## orthorhombic CH7F5N4Zr [Pnma, orthorhombic]
r2SCAN+rVV10 results
energy spacing of the two uppermost valence bands: 0.00 eV

## hexagonal TiCrIr6 [P-6m2, hexagonal]
r2SCAN results
C11: 578 GPa
C12: 174 GPa
C13: 166 GPa
C33: 601 GPa
C44: 147 GPa

## tetragonal HoPS4 [I4_1/acd, tetragonal]
r2SCAN shifted to the HSE06 gap results
remark: 4f levels left out
absorption threshold for vertical transitions at α = 1 μm⁻¹: 3.27 eV
calculated blueshift of the absorption onset from the bandgap: 0.07 eV
absorption threshold for vertical transitions at α = 10 μm⁻¹: 4.15 eV
direct-transition absorption coefficient α(589 nm): 0.00 per μm
ideal solar cell efficiency for a 0.5 μm thick absorber with direct absorption only: 2.2 %

## monoclinic Au4SnSb2 [C2/c, monoclinic]
r2SCAN results
Au 5d contribution to N(EF) in states per eV per Au atom: 0.088
Sn 5s contribution to N(EF) in states per eV per Sn atom: 0.088
Sn 5p contribution to N(EF) in states per eV per Sn atom: 0.35
Sb 5s contribution to N(EF) in states per eV per Sb atom: 0.051
Sb 5p contribution to N(EF) in states per eV per Sb atom: 0.44

## orthorhombic TlBa4SbO8 [Cmmm, orthorhombic]
r2SCAN results
Vzz at the Tl nucleus: -36.3 ×10²¹ V/m²
η of the EFG at Tl: 0.02
Vzz at the Sb nucleus: -0.118 ×10²¹ V/m²
η of the EFG at Sb: 0.47
magnitude of the Sb quadrupole coupling constant: 1.55 MHz
highest pure quadrupole resonance frequency of antimony: 0.448 MHz

## KCoRhSe3 [P21/m]
r2SCAN results
magnitude of the Co quadrupole coupling constant: 45.3 MHz
highest pure quadrupole resonance frequency of cobalt: 9.42 MHz
Vzz at the Rh nucleus: 1.42 ×10²¹ V/m²
η of the EFG at Rh: 0.31

## orthorhombic Ta4Mo3Ir [Pmmm, orthorhombic]
r2SCAN results
electronic density of states N(EF) with SO coupling: 0.57 per eV per atom

## triclinic NaNpTe2O8 [P-1, triclinic]
HSE06 results
calculated band gap: 2.24 eV

## tetragonal Ti3TaCo2 [P4/mmm, tetragonal]
r2SCAN results
magnitude of the Co quadrupole coupling constant: 5.45 MHz
highest pure quadrupole resonance frequency of cobalt: 1.17 MHz

## monoclinic Ti4Co2Ga5 [P2/m, monoclinic]
r2SCAN results
C44: 94.1 GPa
C55: 70.7 GPa
C66: 95.4 GPa
C15: -21.2 GPa
C25: 5.9 GPa
C35: 9.8 GPa

## monoclinic Sc6GeS3 [P2_1/m, monoclinic]
r2SCAN results
Sc 3d electron count per atom (filled states): 2.0
occupied Sc 3d band center relative to the Fermi level: -2.14 eV
Ge 4s electron count per atom (filled states): 1.4
occupied Ge 4s band center relative to the Fermi level: -8.78 eV
Ge 4p electron count per atom (filled states): 3.4
occupied Ge 4p band center relative to the Fermi level: -2.38 eV

## monoclinic Ta4Nb5Rh2 [C2/m, monoclinic]
r2SCAN results
modulus of elasticity in shear: 72.3 GPa
Young's modulus of elasticity: 194 GPa
Poisson's ratio σ: 0.34
density: 12.2 g/cc
bulk modulus B: 208 GPa
universal elastic anisotropy index: 0.08

## tetragonal Gd2Cu2Cd [P4/mbm, tetragonal]
r2SCAN results
Cd 4d electron count per atom (filled states): 9.9
occupied Cd 4d band center relative to the Fermi level: -8.79 eV

## monoclinic Ca4Ni2RuC5 [C2/m, monoclinic]
r2SCAN results
bulk modulus B: 85.8 GPa

## triclinic RbSbSeS [P-1, triclinic]
r2SCAN+rVV10 results
magnitude of the S quadrupole coupling constant: 21.1 MHz
highest pure quadrupole resonance frequency of sulfur: 11.5 MHz

## Sc5Hf5Si6 [Amm2]
r2SCAN results
volume: 19.0 Å³/atom

## monoclinic AgMn2S4 [P2/m, monoclinic]
r2SCAN results
C11: 90.9 GPa
C12: 36.3 GPa
C13: 28.6 GPa
C22: 121 GPa
C23: 37.2 GPa
C33: 78.3 GPa

## monoclinic YScAg6 [C2/m, monoclinic]
r2SCAN results
absorption cross section per unit volume of a small sphere in water from 400 to 700 nm: 25 μm²/μm³
absorption cross section per unit volume of a small sphere in water from 700 to 1350 nm: 6.3 μm²/μm³

## rhombohedral Pd3Se8 [R-3, rhombohedral]
r2SCAN results
real part of the dielectric function at 633 nm: 1.3
imaginary part of the relative permittivity at 633 nm: 13

## cubic Cs2BiPaO6 [Fm-3m, cubic]
r2SCAN shifted to the HSE06 gap results
direct-transition absorption coefficient α(589 nm): 0.00 per μm
ideal solar cell efficiency for a 0.5 μm thick absorber with direct absorption only: 10.3 %

## C13H14N2O3S [P-1]
r2SCAN+rVV10 results
energy above the convex hull: 189 meV atom⁻¹
atomization energy per atom: 4.90 eV/atom
density: 1.54 g/cc

## tetragonal ThGeS [I4/mmm, tetragonal]
r2SCAN results
mean interband ε″ (800–2500 nm): 7.6

## C9H6Cl2N2S [P21/c]
r2SCAN+rVV10 results
energy above the convex hull: 315 meV atom⁻¹
atomization energy per atom: 4.95 eV/atom
density: 1.70 g/cc

## rhombohedral ZnScTe [R-3m, rhombohedral]
r2SCAN+rVV10 results
unscreened plasma frequency: 1.90 eV
rms Fermi velocity ⟨v_F²⟩^(1/2): 3.59 ×10⁵ m/s
interconnect figure of merit ρλ: 57.0 ×10⁻¹⁶ Ω m²
minimum unscreened plasma frequency: 0.42 eV
maximum plasma frequency: 2.30 eV
product of resistivity and electron mean free path along the most favourable axis: 39.4 ×10⁻¹⁶ Ω m²